When Ir(CH2CHCH2)2(a) → Ir(CH2CHCH2)(CH2CHCH)(a) + H(a) on the Ir(100) facet is calculated with harmonic transition-state theory on RPBE//rev-vdW-DF2, the log10(k_f/s⁻¹) at 200 °C is 9.8, the log10(k_f/s⁻¹) at 300 °C is 10.3, the log10(k_f/s⁻¹) at 400 °C is 10.7 and the base-10 logarithm of the per-site reverse rate constant in s⁻¹ at 300 °C and unit coverages is 5.0.